Simulation summary

Crystal, Space group, Case, Functional, Remark, Result
CoRu3Cu3 intermetallic, "Imm2, No. 44", -, DFT (PBEsol), -, net magnetic moment μ 0.2 μB per atom
scandium manganese sulfide ScMnS2, "P4/mmm, No. 123", -, r²SCAN+SOC, -, net magnetic moment μ 1.1 μB per atom
BaPd2Au intermetallic, "R-3m, No. 166", -, DFT-LDA, -, ΔEf -0.5 eV atom⁻¹
NbRu4CuAl4 intermetallic, "Amm2, No. 38", -, BEEF-vdW, doubtful: it includes the strain energy of another functional's geometry, ΔEf -0.6 eV atom⁻¹
TaNb2WMo4 intermetallic, "P2/m, No. 10", -, r2SCAN meta-GGA, -, polycrystalline shear wave velocity 2.856 km/s; θD from the mean sound velocity 374.9 K
Zr2Nb2Pd, I4/mmm, "(101) surface, 9.8 Å film", r2SCAN meta-GGA, -, mean NN distance 2.788 Å; slab thickness d between the centres of the outermost atoms 8.801 Å; minimum atomic pair distance r_min 2.721 Å
MgCd4Se5, I-4, -, HISS, -, average electron effective mass 0.15 m₀
WFeIr6 intermetallic, "P4/mmm, No. 123", "Ag_Ir (site 2 of 2), 1 out of 24", DFT (PBEsol), -, density of electronic states g(E) within roughly 0.4 eV on either side of the Fermi level 0.703 states/eV per atom; total magnetic moment per cell 0.000 μ_B; largest single-site spin moment (m_max) 2.987 μ_B
lanthanum hafnium germanide LaHfGe3, "P63/mmc, No. 194", -, PET-MAD-S 1.6 (machine-learned potential), without LO-TO splitting, ω_max(Γ) 282 cm^-1
YRu2CP, "C2/c, No. 15", "La_Y, 1 out of 6", HSE06 hybrid DFT, -, density of electronic states g(E) within roughly 0.4 eV on either side of the Fermi level 0.271 states/eV per atom
zirconium titanium niobium nitride Zr2Ti3NbN6, "Pmm2, No. 25", -, DFT-LDA, -, density of electronic states g(E) within roughly 0.4 eV on either side of the Fermi level 0.420 states/eV per atom
La2OS2, -, "(010) film, roughly 8 angstroms thick, using the ordered phase's crystallographic axes", DFT (PBEsol), -, lattice constant a 4.066 Å; lattice parameter b 7.156 Å; mean NN distance 2.520 Å; thickness d from the bottommost to the topmost atom 6.029 Å
MnBi2GeS6, "R3, No. 146", "Mn_Bi[0] (site 2 of 2), 30-site supercell", r2SCAN meta-GGA, "not the ground state; doubtful: the cells may differ in a second way, such as a distortion that only some of them made, so their differences needn't come from the stated change", mean radial displacement of the defect's first coordination shell (positive outward) -0.223 Å; largest atomic shift in the host crystal 0.392 Å
MnRuNiGa intermetallic, "F-43m, No. 216", "(110) slab, 6.2 Å thick film", HSE06 hybrid DFT, -, calculated Eg 0.0 eV
ordered Mg0.25Zn0.75S(010) surface, "Cm, No. 8", 7.7 Å thick film, DFT (PBEsol), -, E_surf 0.5 J/m2
barium iridium gallium oxide BaIrGaO6, "P312, No. 149", -, DFT-LDA, doubtful: it includes the strain energy of another functional's geometry, ΔEf -1.8 eV atom⁻¹
MgLa2Y, C2/m, "(100) surface, 13.1 Å film", r²SCAN+SOC, -, vacuum work function 3.1 eV
silver iron tin sulfide Ag2FeSnS4, "Fmm2, No. 42", "Ge_Sn, 1 out of 4", r2SCAN meta-GGA, -, total magnetic moment per cell 0.000 μ_B; largest single-site spin moment (m_max) 3.287 μ_B
Ru4Co3Ir5 intermetallic, "C2, No. 5", -, r2SCAN meta-GGA, -, V/N 13 Å3/atom
VTaC2, C2/m, -, PET-MAD-S 1.6 (machine-learned potential), -, lowest Γ-point phonon frequency excluding acoustic modes (imaginary reported as negative) 56.92 cm^-1
ZrMoSi4C6, "Pmm2, No. 25", -, TASK, -, density of electronic states g(E) within roughly 0.4 eV on either side of the Fermi level 0.166 states/eV per atom
Y3Sn7 intermetallic, "Cmmm, No. 65", "V_Sn[0] (site 3 of 4), 30-site supercell", HSE06 hybrid DFT, -, density of electronic states g(E) within roughly 0.4 eV on either side of the Fermi level 0.332 states/eV per atom
Sn6Se3S2, "C2/m, No. 12", -, HSE06 hybrid DFT, doubtful: it includes the strain energy of another functional's geometry, mixing energy relative to Sn6S5 and Sn6Se5 in the C2/m structure -5.364 meV atom⁻¹
magnesium zinc oxide Mg2ZnO3, "Cmmm, No. 65", -, DFT (PBEsol), -, V/N 9 Å3/atom
Cd4Ge4As7P, "R3m, No. 160", -, PET-OMAD-S (machine-learned potential), -, maximum zone-centre vibrational frequency of the computational cell 363.0 cm^-1; mixing energy relative to CdGeP2 and CdGeAs2 in the Cm structure -11.10 meV atom⁻¹
tin platinum germanide SnPtGe, "F-43m, No. 216", "(110) slab, 11.0 Å thick film", HISS, -, vacuum work function 4.8 eV
Si11C, "P3m1, No. 156", -, r²SCAN+SOC, -, density of electronic states g(E) within roughly 0.4 eV on either side of the Fermi level 0.058 states/eV per atom
InSbSe3, "Cmc21, No. 36", "sheet, number of layers: 2", rVV10, -, E_vac − E_CBM 5.1 eV
tin germanide Sn2Ge5, "P-1, No. 2", "Sb_Ge (site 2 of 5), 1 out of 20", optB86b-vdW, -, density of electronic states g(E) within roughly 0.4 eV on either side of the Fermi level 0.176 states/eV per atom
hafnium platinum sulfide Hf2PtS6, "C2/m, No. 12", -, DFT-LDA, -, calculated Eg 1.0 eV
InAl5P3Sb3, P3m1, "neutral P-on-Al antisite (site 4 of 5), 48-atom cell, from the pure elements", r2SCAN meta-GGA, doubtful, E_form 2.2 eV
Sr4O2TeSe, Amm2, -, DFT (PBEsol), -, V/N 26 Å3/atom